Simulation summary

crystal; symmetry; method; remark; frequency of the lowest Γ-point optical mode (negative values denote imaginary frequencies) [cm^-1]
FeCoO₂; #123; PBEsol; not the ground state; -145.8
Mg4CdSe5; R3m; PET-MAD-S 1.6 (machine-learned potential); -; 31.08
NiCuSe₂S₂; #10; PBEsol; -; 66.09
CdInAlO₄; #160; PBE; -; 68.62
PtInSn; #59; MACE-MPA-0 (machine-learned potential); -; 39.28
Hf₂ZrMoC₄; #12; PET-OMat-S (machine-learned potential); -; 113.4
PtAgCuZn; #25; PBEsol; -; 79.98
Mg2PCl; P-6m2; MACE-MPA-0 (machine-learned potential); -; 104.8
L10 PdNi; P4/mmm; MACE-MPA-0 (machine-learned potential); -; 166.5
WMoN₂; #156; MACE-MPA-0 (machine-learned potential); -; 82.77
PdNi₄; #166; MEAM (force field); -; 76.47
Pb₅S₄Se; #166; MACE-MPA-0 (machine-learned potential); -; 17.90
MnFe₂Ni; #47; MEAM (force field); -; 37.36
In4GaPAs4; R3m; SevenNet-l3i5 (machine-learned potential); -; 33.23
IrCuAl₄; #166; PET-OMAD-S (machine-learned potential); -; 96.16
VFe2Co; P4/mmm; MACE-MPA-0 (machine-learned potential); -; 164.2
ZrNiSi2; Pmn21; SevenNet-0 (machine-learned potential); -; 104.8
Cd₅S₃SeTe; #160; PBEsol; -; 21.56
Fe₄Ni; #69; EAM (force field); -; 27.88
PdPtSi₂; #31; MACE-MPA-0 (machine-learned potential); -; 47.50
LuNbS₆; #6; SevenNet-l3i5+D3(BJ) (machine-learned potential); -; 56.94
Ga2AlAs2Sb; Imm2; PBEsol; -; 58.59
Zn2SiO4; Pbam; MACE-MPA-0 (machine-learned potential); -; 54.63
Ag₂ZnSnO₄; #12; MACE-MPA-0 (machine-learned potential); -; 67.07